Compound  Space group  Functional  Result
MnSn₂TeO₈  Cmmm  r²SCAN+U  field gradient Vzz (Te) 11.6 ×10²¹ V/m²; field gradient's asymmetry (Te) 0.16
SnSiSe₃  P2₁/c  r²SCAN+rVV10  field gradient Vzz (Sn) -12.4 ×10²¹ V/m²; field gradient's asymmetry (Sn) 0.07; field gradient Vzz (Si) 1.15 ×10²¹ V/m²; field gradient's asymmetry (Si) 0.81
Ni₂IrTe₆  P3̄1m  r²SCAN+rVV10  field gradient Vzz (Ni) 1.42 ×10²¹ V/m²; field gradient's asymmetry (Ni) 0.00; quadrupole coupling size (Ni) 5.55 MHz; highest NQR line (Ni) 2.77 MHz; field gradient Vzz (Te) 11.7 ×10²¹ V/m²; field gradient's asymmetry (Te) 0.22
ErV6Sn6  P6/mmm  r²SCAN  field gradient Vzz (V) -6.00 ×10²¹ V/m²; field gradient's asymmetry (V) 0.95; quadrupole coupling size (V) 7.54 MHz; highest NQR line (V) 1.46 MHz
CaCd₂TeO₆  P2₁/c  r²SCAN  field gradient Vzz (Ca) -2.94 ×10²¹ V/m²; field gradient's asymmetry (Ca) 0.96; quadrupole coupling size (Ca) 2.90 MHz; highest NQR line (Ca) 0.559 MHz; field gradient Vzz (Cd) -8.00 ×10²¹ V/m²; field gradient's asymmetry (Cd) 0.47
Ba₂PdCuAl₆  R3̄m  r²SCAN  field gradient Vzz (Ba) -11.8 ×10²¹ V/m²; field gradient's asymmetry (Ba) 0.00; quadrupole coupling size (Ba) 67.5 MHz; highest NQR line (Ba) 33.7 MHz; field gradient Vzz (Pd) 0.18 ×10²¹ V/m²; field gradient's asymmetry (Pd) 0.00
FrLuTe4  P4/nbm  r²SCAN+rVV10  field gradient Vzz (Fr) -17.5 ×10²¹ V/m²; field gradient's asymmetry (Fr) 0.00; field gradient Vzz (Lu) 5.04 ×10²¹ V/m²; field gradient's asymmetry (Lu) 0.00; quadrupole coupling size (Lu) 426 MHz; highest NQR line (Lu) 91.2 MHz
V₆Mo₅Sn  Immm  r²SCAN  field gradient Vzz (Sn) 2.92 ×10²¹ V/m²; field gradient's asymmetry (Sn) 0.15
Li₂LaYSe₄  P2/m  r²SCAN  field gradient Vzz (La) 3.03 ×10²¹ V/m²; field gradient's asymmetry (La) 0.50; quadrupole coupling size (La) 15.1 MHz; highest NQR line (La) 3.15 MHz; field gradient Vzz (Y) 1.12 ×10²¹ V/m²; field gradient's asymmetry (Y) 0.57
Y₃ZnAl₃Si₂  P6̄2m  r²SCAN  field gradient Vzz (Y) 3.48 ×10²¹ V/m²; field gradient's asymmetry (Y) 0.20; field gradient Vzz (Zn) -1.90 ×10²¹ V/m²; field gradient's asymmetry (Zn) 0.00; quadrupole coupling size (Zn) 5.61 MHz; highest NQR line (Zn) 1.68 MHz
LaAu₄Al  Cmmm  r²SCAN  field gradient Vzz (La) 11.5 ×10²¹ V/m²; field gradient's asymmetry (La) 0.13; quadrupole coupling size (La) 57.5 MHz; highest NQR line (La) 12.3 MHz; field gradient Vzz (Al) 0.57 ×10²¹ V/m²; field gradient's asymmetry (Al) 0.93
Na₂LuMoO₄(PO₄)  Ibca  r²SCAN  field gradient Vzz (P) 1.50 ×10²¹ V/m²; field gradient's asymmetry (P) 0.26
LiCuF₂  R3̄m  r²SCAN  field gradient Vzz (Li) -0.014 ×10²¹ V/m²; field gradient's asymmetry (Li) 0.00; quadrupole coupling size (Li) 0.014 MHz; highest NQR line (Li) 0.007 MHz; field gradient Vzz (Cu) -4.83 ×10²¹ V/m²; field gradient's asymmetry (Cu) 0.00
MgFeCrO4  Imma  r²SCAN+U  field gradient Vzz (Mg) 0.086 ×10²¹ V/m²; field gradient's asymmetry (Mg) 0.20; quadrupole coupling size (Mg) 0.414 MHz; highest NQR line (Mg) 0.123 MHz; field gradient Vzz (Fe) -1.59 ×10²¹ V/m²; field gradient's asymmetry (Fe) 0.82
C21H15BrN2S  P-1  r²SCAN+rVV10  field gradient Vzz (S) 15.9 ×10²¹ V/m²; field gradient's asymmetry (S) 0.62; quadrupole coupling size (S) 26.7 MHz; highest NQR line (S) 14.2 MHz; field gradient Vzz (Br) 80.5 ×10²¹ V/m²; field gradient's asymmetry (Br) 0.02
NbFeP  Pnma  r²SCAN  field gradient Vzz (Nb) -5.34 ×10²¹ V/m²; field gradient's asymmetry (Nb) 0.41; quadrupole coupling size (Nb) 41.3 MHz; highest NQR line (Nb) 6.79 MHz; field gradient Vzz (Fe) 2.07 ×10²¹ V/m²; field gradient's asymmetry (Fe) 0.96
C₇H₉NO  P2₁/c  r²SCAN+rVV10  field gradient Vzz (O) 14.4 ×10²¹ V/m²; field gradient's asymmetry (O) 0.65; quadrupole coupling size (O) 8.91 MHz; highest NQR line (O) 2.50 MHz; field gradient Vzz (N) -7.35 ×10²¹ V/m²; field gradient's asymmetry (N) 0.35
Rb₃LaU₂S₆  C2/m  r²SCAN+rVV10  field gradient Vzz (La) 6.87 ×10²¹ V/m²; field gradient's asymmetry (La) 0.02; quadrupole coupling size (La) 34.2 MHz; highest NQR line (La) 7.33 MHz
C₈H₄F₃NO₃  Pnma  r²SCAN+rVV10  field gradient Vzz (N) -2.44 ×10²¹ V/m²; field gradient's asymmetry (N) 0.08; quadrupole coupling size (N) 1.20 MHz; highest NQR line (N) 0.926 MHz
Y6Zn23C  Fm-3m  r²SCAN  field gradient Vzz (Y) -0.55 ×10²¹ V/m²; field gradient's asymmetry (Y) 0.00; field gradient Vzz (C) 0.00 ×10²¹ V/m²
K₂MnBr₄Cl₂  I4/mmm  r²SCAN+U+rVV10  field gradient Vzz (Cl) 18.4 ×10²¹ V/m²; field gradient's asymmetry (Cl) 0.00; quadrupole coupling size (Cl) 36.4 MHz; highest NQR line (Cl) 18.2 MHz
ZrTaN₃  Pnma  r²SCAN  field gradient Vzz (Zr) -10.3 ×10²¹ V/m²; field gradient's asymmetry (Zr) 0.43; quadrupole coupling size (Zr) 44.0 MHz; highest NQR line (Zr) 12.8 MHz; field gradient Vzz (Ta) 21.8 ×10²¹ V/m²; field gradient's asymmetry (Ta) 0.91
CuZn2In  P21/m  r²SCAN  field gradient Vzz (Cu) -1.15 ×10²¹ V/m²; field gradient's asymmetry (Cu) 0.88; quadrupole coupling size (Cu) 6.09 MHz; highest NQR line (Cu) 3.41 MHz; field gradient Vzz (Zn) 2.50 ×10²¹ V/m²; field gradient's asymmetry (Zn) 0.78
Ni₃TiSn₂(PO₄)₆  R3  r²SCAN+U  field gradient Vzz (Ti) 1.45 ×10²¹ V/m²; field gradient's asymmetry (Ti) 0.00; quadrupole coupling size (Ti) 8.65 MHz; highest NQR line (Ti) 1.85 MHz